decomposition of Ir(CH2CHCH2)* to Ir* + CH2CHCH2* on Si-terminated IrSi(011), axes b < a < c, pre-dosed with 15.3 Si per nm² (1.57 nm² cell) was studied in harmonic transition-state theory on optB88-vdW//rev-vdW-DF2 (remark: the same calculation in rev-vdW-DF2 missed its lab check on clean surfaces' barriers; the surface itself rearranges; an adsorbed state may be short-lived; the layer is metastable; no saddle was found on the path), where its log10(k1/s⁻¹), forward step, T = 200 °C equals 9.3, its log10(k1/s⁻¹), forward step, T = 300 °C equals 10.3, its log10(k1/s⁻¹), forward step, T = 400 °C equals 11.0 and its log₁₀(k_−1/s⁻¹), reverse step, per site with θ = 1 for each reacting adsorbate, T = 300 °C equals 12.5.